DFT (PBEsol) gives orthorhombic silver sulphate (-3% isotropic strain within the (100) plane) (remark: doubtful) a hole effective mass m$_h$* harmonically averaged over directions of 1.247 m_e.
DFT (PBE) predicts that BiAlO$_3$ [R3m] has a hole effective mass m$_h$* harmonically averaged over directions of 1.410 m_e.
DFT (PBEsol) gives AgLiBeS$_2$ [I-4m2] a hole effective mass m$_h$* harmonically averaged over directions of 0.489 m_e.
PBE+D3(BJ) gives Mg2CaHgO4 [R3m] (at 15 GPa) (remark: doubtful) a hole effective mass m$_h$* harmonically averaged over directions of 2.027 m_e.
PW91 predicts that θ-aluminum oxide [C2/m] has a hole effective mass m$_h$* harmonically averaged over directions of 4.254 m_e.
DFT (r2SCAN) predicts that ordered AlP$_{0.75}$As$_{0.25}$ [Amm2] (+2.4% [010] uniaxial strain, lateral dimensions fixed) has a hole effective mass m$_h$* harmonically averaged over directions of 0.338 m_e, a strain energy of 5.960 meV atom⁻¹ and a stress along the uniaxial loading direction (positive for tension) of 3.702 GPa.
PBEsol+D3 gives ordered GaSe$_{0.25}$S$_{0.75}$ [P3m1] (under biaxial strain of +1.5% in the (0001) plane, other dimensions fixed) a hole effective mass m$_h$* harmonically averaged over directions of 0.298 m_e, a strain energy of 3.744 meV atom⁻¹ and a mean in-plane normal stress in the tension-positive convention of 2.023 GPa.
DFT (PBE) predicts that Cu2InScO4 [P-3m1] (remark: doubtful) has a hole effective mass m$_h$* harmonically averaged over directions of 2.015 m_e.